Calculated properties

r²SCAN ΔSCF on r²SCAN+rVV10 geometries predicts that a surface Ge atom (bonded to O and 2 Ge, and to O of the adsorbate; 1.6 Å below the adsorbate-free surface's top heavy atom) beside reacted O2 (inserted into a surface Ge-Ge bond) on OH/H-terminated Ge(100)-(2×1) (one of each per dimer, all OH on the same side of the dimer row) (θ = 0.78 nm⁻²) (remark: a 3p hole stands in for the 3d one; other products may be lower) has a Ge 3d5/2 core ionization energy (relative to the vacuum level of the surface with no adsorbate, calibrated using one experimental peak) of 34.80 eV, a Ge 3d5/2 binding energy shift relative to the substrate peak of 0.96 eV, an initial-state term of ΔEB(Ge 3d5/2) relative to the substrate line of 0.43 eV and a ΔBE_final(Ge 3d5/2) vs. substrate peak of 0.53 eV.